- V3GaC (space group Cmcm), (110) surface, 8.5 Å film: r2SCAN+SOC workfunction 3.6 eV
- CaYAuSn (space group F-43m, no. 216), Zr substituting for Ca, 25% Zr: r2SCAN+SOC average DOS within approximately ±0.4 eV of the Fermi level 0.545 states/eV per atom